We ran r²SCAN on Ag3BiCsRb2Sb (#160) and found that its directional harmonic mean hole mass ⟨1/m_h*⟩⁻¹ is 0.624 m_0, its Voigt–Reuss–Hill shear modulus is 9.13 GPa, its isotropic Young's modulus in the Voigt–Reuss–Hill (VRH) scheme is 23.50 GPa, its mixing enthalpy with respect to R-3m CsRb2Ag3Bi2 and R-3m CsRb2Ag3Sb2 is 0.686 meV atom⁻¹, its Poisson's ratio (Hill) is 0.286 and its polycrystalline longitudinal elastic wave velocity v_l is 2.335 km/s. When a neutral O interstitial defect in Pd7Si2Y (#139) (30-atom cell, from the pure elements) is calculated with r²SCAN+D3(BJ)-ATM, the ΔE_f is 0.07 eV. We ran GGA-PBEsol on Al2InPSb2 (#8) and found that its DOS near E_F (about ±0.4 eV) is 0.071 states/eV per atom. We ran LDA+U on CuF8Sr2 (#12) and found that its net magnetization is 0.09 Bohr magnetons per atom. We ran optB88-vdW on a B-for-Se substitution (3-fold site) in LaRh6Se8 (#148) (1 in 16) and found that its DOS near E_F (about ±0.4 eV) is 0.497 states/eV per atom. We ran r²SCAN+rVV10 on the (010) surface of NiTi (Pnma) (8.1 Å film) and found that its work function is 4.50 eV. We ran HSE06 on NbO4V(110) surface (#12) (7.3 Å film) and found that its net magnetization is 0.33 Bohr magnetons per atom. We ran LDA on InLi2SbSe4(100) surface (#119) (13.9 Å film) (remark: doubtful: it includes the strain energy of another functional's geometry) and found that its specific surface energy is 0.40 J/m^2.